First-principles data

Compound, Symmetry, System, Functional, Result, experimental value
CrB-type AlHf, -, P = 20 GPa, MS2, density of states within about 0.2 eV of the Fermi level 0.522 states/eV per atom; mean Fermi velocity 4.886 10⁵ m/s, -
SiGe, "Pm, #6", (001)-plane biaxial strain: +1%, r2SCAN, calculated band gap 0.52 eV, "Si0.5Ge0.5 (alloy, amorphous): optical gap 1.43 eV (film, hydrogenated a-Si,Ge:H, about 50 at.% Ge, magnetron sputtered, Tauc plot)"
Ti2Pb4Sb2O13, "Imm2, #44", "(100)-plane biaxial strain: +1.5%, cell clamped out of plane", PET-OMat-S (machine-learned potential), "energy relative to the unstrained cell 5.402 meV/atom; mean in-plane stress, positive in tension 3.904 GPa", -
rock-salt scandium mononitride, "Fm-3m, #225", same cell size and shape as HfN, PBE, Poisson's ratio (Hill average) 0.187; longitudinal speed of sound in a polycrystal 9.577 km/s; transverse speed of sound in a polycrystal 5.943 km/s; elastic Debye temperature 862.2 K, unstrained ScN (Fm-3m): Debye temperature 721 K